DFT results

Chlorine at the bromine position in ordered AgBr0.5I0.5 (R3m) (1/7 substitution) was studied in DFT-PBEsol, where its a-axis length equals 4.448 Å, its unit-cell parameter c equals 21.67 Å, its average distance from the impurity site to the 4 nearest atoms equals 2.593 Å and its change in cell volume per atom equals -0.855 %.